First-principles data

- amorphous Si2N2O with 1.7 NH2, 3.4 OH and 3.4 NH per nm², after replacing 3.4 OH per nm² by Br, 1.18 nm² cell: r2SCAN+rVV10 (remark: from a provisional projection; one patch of a glass that a learned potential made; the starting surface has a lower form) ICOHP(Br-Si), mean for added Br bonded to 1 Si -6.76 eV, ⟨ICOBI⟩(Br–Si), added Br, CN_Si = 1 0.87